crystal, space group, system, functional, remark, result
CuZnPCl, -, "2D form, constrained to the MnZnPCl lattice", PBE, -, density of states within about 0.2 eV of the Fermi energy 0.903 states/eV per atom; spin polarization around the Fermi energy -60.44 %; maximum atom-resolved spin moment 0.207 μB
CaCuOTe, Cmcm, -, WC, -, density of states within about 0.2 eV of the Fermi energy 0.240 states/eV per atom
Ti2W2RuCu3, I4mm, -, LDA (VWN), -, density of states within about 0.2 eV of the Fermi energy 0.808 states/eV per atom
TaNbW2, C2/m, -, BLYP, -, density of states within about 0.2 eV of the Fermi energy 0.625 states/eV per atom; mean Fermi speed 7.112 10⁵ m/s
fcc copper, -, +3% (110) biaxial strain, r2SCAN, -, density of states within about 0.2 eV of the Fermi energy 0.291 states/eV per atom; mean Fermi speed 11.40 10⁵ m/s; elastic strain energy 16.62 meV atom⁻¹; average in-plane stress (tensile positive) 7.640 GPa
NbBSi2, R3m, +1.5% (0001) biaxial strain, PBEsol, -, density of states within about 0.2 eV of the Fermi energy 0.454 states/eV per atom; mean Fermi speed 4.994 10⁵ m/s; elastic strain energy 5.013 meV atom⁻¹; average in-plane stress (tensile positive) 3.971 GPa
Ag2CuSn, P3m1, P = 10 GPa, PBE, -, density of states within about 0.2 eV of the Fermi energy 0.298 states/eV per atom
Ca3Pb, Pm-3m, -, PBEsol, doubtful, density of states within about 0.2 eV of the Fermi energy 0.284 states/eV per atom
stumpflite (PtSb), -, -1% (0001) biaxial strain, r2SCAN, -, density of states within about 0.2 eV of the Fermi energy 0.450 states/eV per atom; mean Fermi speed 7.330 10⁵ m/s; elastic strain energy 2.480 meV atom⁻¹; average in-plane stress (tensile positive) -1.957 GPa
WReS4, P-6m2, -, PBEsol, -, density of states within about 0.2 eV of the Fermi energy 0.616 states/eV per atom
AlBNSb, Pmm2, on the lattice of AlBNAs, PBEsol, -, density of states within about 0.2 eV of the Fermi energy 0.199 states/eV per atom; mean Fermi speed 7.999 10⁵ m/s
InGaP2, R-3m, -, LAK, -, density of states within about 0.2 eV of the Fermi energy 0.477 states/eV per atom
PtB (platinum monoboride), P6_3/mmc, -, LAK, -, density of states within about 0.2 eV of the Fermi energy 0.404 states/eV per atom; mean Fermi speed 6.389 10⁵ m/s
ScAu2, I4/mmm, -, LDA, -, density of states within about 0.2 eV of the Fermi energy 0.345 states/eV per atom; mean Fermi speed 5.826 10⁵ m/s
Ni3Ru2Al3, Pmm2, -, PBE, -, density of states within about 0.2 eV of the Fermi energy 0.919 states/eV per atom
Hf2WMoN4, C2/m, at 3 GPa, AM05, -, density of states within about 0.2 eV of the Fermi energy 0.245 states/eV per atom